## ZrB2/BeTe(001) Schottky junction
r²SCAN results
interface energy: 1.59 J/m²